crystal, symmetry, system, theory, remark, result, expt.
Mg4Hf4V3N11, C2/m, "double counting: fixed, bands: pbesol, kelvin: 600", "PBEsol+DMFT at 600 K with a fixed double counting, paramagnetic", -, "paramagnet's gap by DMFT 0.0 eV; mass enhancement by DMFT 2.27; electronic heat capacity coefficient γ by DMFT, per formula unit 29.6 mJ/(mol K²); paramagnet's largest lasting local moment along one axis by DMFT 1.12 μB; largest instantaneous local moment along one axis by DMFT 2.00 μB", -
Zr2OSe3, C2/m, -, r2SCAN+rVV10, -, density 5.61 g/cm³; energy above competing phases 92 meV/atom; cohesive energy 5.86 eV/atom, -
Cs4MnFe3O8, P21/m, -, HSE06 hybrid DFT, -, formation energy -1.7 eV per atom, -
Ir2SiO6, P21, -, r2SCAN meta-GGA, the magnetic order is undecided, magnetic moment 0.1 μB per atom, -
MnO6SnV, P2_1/c, -, r2SCAN+U, the magnetic order is undecided, largest atomic moment 3.34 μB; magnetisation 0.44 T; lead of parallel spins over the best other order 0.0 meV per magnetic atom, -
N4TiZr2, Pca2_1, without spin polarization, r2SCAN meta-GGA, -, formation energy -1.7 eV per atom, -
Sc2SeTe2, R-3m, -, r2SCAN+rVV10, -, volume 27 Å³ per atom, -
In5S8Tl, C2/m, -, HSE06 hybrid DFT, -, computed band gap 2.6 eV, -
PtS2Sn, Pc, -, r2SCAN+rVV10, -, formation energy -0.4 eV per atom, -
C4Ga5, P2_1, -, r2SCAN meta-GGA, -, formation energy 0.0 eV per atom, -
CrS3Y, Pnma, -, r2SCAN+rVV10, -, shear modulus 50 GPa; Young's modulus 127 GPa, -
Ca7Co8LaN8, I-4m2, -, r2SCAN+DMFT at 600 K with a fixed double counting, -, "magnetic ions' share of the states at the poorer edge of the gap by DMFT, taken as 0 if there is no gap or a wide band sets it 0.00 %", -
K2LiO9Sb3, P-3, -, HSE06 hybrid DFT, -, computed least direct gap 4.25 eV, -
Fe4Ge3, P21/m, -, r2SCAN meta-GGA, -, formation energy 0.0 eV per atom, -
Fe2MnP3, Pnma, -, r2SCAN meta-GGA, -, shear modulus 134 GPa; Young's modulus 312 GPa, -
MoN5Zr3, C2/m, -, r2SCAN meta-GGA, -, formation energy -1.5 eV per atom, -
FePdW2, P4/nmm, -, r2SCAN meta-GGA, -, formation energy 0.2 eV per atom, -
GeO4Re, P2_1/c, -, HSE06 hybrid DFT, -, largest atomic moment 1.42 μB; magnetisation 0.00 T; lead of parallel spins over the best other order -149 meV per magnetic atom, -
GeN4Zn2Zr, Pm, -, r2SCAN meta-GGA, -, computed band gap 1.1 eV, -
AlCa3Sb3, Pnma, -, r2SCAN+rVV10, -, volume 29 Å³ per atom, -
AgBa, R-3m, without spin polarization, r2SCAN meta-GGA, -, density 4.84 g/cm³; cohesive energy 2.70 eV/atom; states at Fermi level 0.561 per eV per atom, "AgBa (FeB type, Pnma): density = 5.68 g/cm³ (X-ray diffraction)"
AlGe, R-3m, -, r2SCAN meta-GGA, -, magnetic moment 0.0 μB per atom, -
O6Tl2W, Pbca, -, r2SCAN meta-GGA, -, computed band gap 1.2 eV, -
Ga2GeMgN4, R3m, -, r2SCAN meta-GGA, -, density 5.19 g/cm³; energy above competing phases 155 meV/atom; cohesive energy 4.34 eV/atom, -